Computed values

Cu2Sb-type FeMnAs by r2SCAN -> shear modulus 52 GPa, Young's modulus 132 GPa
Au2InGaTe4 (space group I-4) by strained cells' stresses (r2SCAN) -> longitudinal modulus, as AMSET was given it 33 GPa
chalcopyrite ZnGeN2 by r2SCAN+rVV10 -> density 6.13 g/cm³, energy above competing phases 5 meV/atom, cohesive energy 4.22 eV/atom
TlRh6Mg5 (space group Immm, orthorhombic) by r2SCAN -> volume 15.2 Å³ per atom
Si2O3CN2 (10-11) surface (space group R32, rhombohedral) by r2SCAN+rVV10 (remark: may be polar) -> surface energy 1.68 J/m²
Fe2Ga3N5 (space group I-4m2), temperature: 300 by Boltzmann equation in r2SCAN -> mean width of the phonons, as a share of their frequency, at 300 K by the Boltzmann equation in r2SCAN 0.25 %, share of the lattice thermal conductivity that is tunnelling between modes at 300 K by the Boltzmann equation in r2SCAN 0.17 %
Ga2MgGeN4 (space group R-3, rhombohedral) by r2SCAN -> energy of formation -0.39 eV per atom
AgNa3Te2 (space group Ibam, orthorhombic) by r2SCAN+rVV10 -> volume 29.2 Å³ per atom
Pd8Ni4La (space group I4/mmm, tetragonal) by r2SCAN -> volume 15.0 Å³ per atom
V4HfMg12O18 (space group P2/m, monoclinic) by r2SCAN+U -> largest atomic moment 2.07 μB, magnetisation 0.00 T, lead of parallel spins over the best other order -261 meV per magnetic atom
Rh5CsS8 (space group C2/m, monoclinic), temperature: 600, bands: hse06, carriers: holes, doping: 19 by AMSET without the carriers' screening of phonons (r2SCAN's bands fitted to HSE06's, with spin-orbit coupling) -> Seebeck coefficient with 10¹⁹ holes per cm³ at 600 K by AMSET 514 μV/K, peak power factor with holes at 600 K by AMSET 18.8 μW/(cm K²), peak power factor with holes at 600 K by AMSET along the best axis 30.3 μW/(cm K²), ratio of the best axis's peak power factor with holes at 600 K by AMSET to the worst axis's at that doping 6.4, peak figure of merit with holes at 600 K for an assumed lattice 0.84
W4Sn3S11 (space group P3, trigonal) by r2SCAN+rVV10 -> density 5.91 g/cm³, energy above competing phases 61 meV/atom, cohesive energy 5.05 eV/atom
ZrRuRhAl (space group F-43m), gap: HSE06 by Meep, on r2SCAN -> mask's difference in best focus between two pitches 9.1 nm, contrast of the mask's dense lines 93.0 %
MoIn6O12 (space group R-3, rhombohedral), temperature: 900, bands: hse06, carriers: electrons, doping: 19 by r2SCAN's bands fitted to HSE06's (with spin-orbit coupling) -> band gap of the bands used, in HSE06 with spin-orbit coupling 3.74 eV
Mo4RhCr3Cu6O24 (space group R-3, rhombohedral) by HSE06, on the structure from r2SCAN -> electronic permittivity 7.71
Bi3Fe2GaO9 (space group Cc) by r2SCAN+U, with HSE06's ε∞ -> highest vibration at Γ, with the longitudinal shift 667 cm⁻¹
antifluorite Be2B (space group Fm-3m) by r2SCAN -> density 2.01 g/cm³, cohesive energy 4.54 eV/atom, states at Fermi level 0.239 per eV per atom [observed: density 1.89 g/cm³ (cubic)]
Rb3As4OCl6F7 (111) surface (space group P1, triclinic) by r2SCAN -> surface energy 0.08 J/m²
MgCN2 (space group I-42d, tetragonal) by r2SCAN+rVV10 -> density 3.53 g/cm³, cohesive energy 5.04 eV/atom
TiAlScBeO6 (space group Pna2_1, orthorhombic) by r2SCAN -> bulk modulus 210 GPa
ordered InAs0.5P0.5 (space group P-4m2, tetragonal) by HSE06 -> calculated least direct gap 0.89 eV
Pd7PmH2 (space group Fm-3m, cubic) by r2SCAN -> energy of formation -0.39 eV per atom
Al2PN (space group I-42d) by r2SCAN -> density 2.80 g/cm³, energy above competing phases 193 meV/atom, cohesive energy 4.83 eV/atom
Sn3Ir2La4Ge2 (10-1) surface (space group C2/m, monoclinic) by r2SCAN -> work function 2.88 eV
NbTaO5 (space group Cc, monoclinic), wavelength: 193 by HSE06 -> refractive index at 193 nm on HSE06's bands 2.57, birefringence at 193 nm on HSE06's bands 0.221
Pt4ZnSi3 (space group Pm) by r2SCAN -> volume 15.1 Å³ per atom
Pd2Cd (space group R-3m) by rev-vdW-DF2 -> energy of formation -0.20 eV per atom
WCrO4 (space group P-1, triclinic) by HSE06 -> net moment 0.00 μB per atom
Pb3Sb4O9 (space group R3), temperature: 300 by r2SCAN -> lattice thermal conductivity in its best direction at 300 K by the Boltzmann equation in r2SCAN 0.64 W/(m K), mean lattice thermal conductivity with one isotope of each element at 300 K by the Boltzmann equation in r2SCAN 0.63 W/(m K), share of the heat-carrying phonons' scattering that is by four-phonon collisions at 300 K by the Boltzmann equation in r2SCAN 22.3 %, free path beyond which half of the heat is carried at 300 K by the Boltzmann equation in r2SCAN 7.6 nm, lattice thermal conductivity along a at 300 K by the Boltzmann equation in r2SCAN 0.64 W/(m K), lattice thermal conductivity along b at 300 K by the Boltzmann equation in r2SCAN 0.64 W/(m K)
MnGeN2 (space group I-42d, tetragonal) by r2SCAN -> density 5.51 g/cm³, cohesive energy 4.58 eV/atom [observed: MnGeN2 (MgGeN2 type, orthorhombic, Pna21): density 5.15 g/cm³ (hydrostatic displacement in CCl4)]
PdBa2Rb6 (space group P-3m1, trigonal) by r2SCAN+rVV10 -> bulk modulus 5 GPa
Sr4TiTa3O12 (space group P4/mcc) by r2SCAN -> density 7.32 g/cm³, energy above competing phases 31 meV/atom, cohesive energy 6.73 eV/atom, states at Fermi level 0.17 per eV per atom